Calculated properties

At the r2SCAN level, cubic SrNi3As3 [Pm-3] shows a ΔEf of -0.53 eV/atom.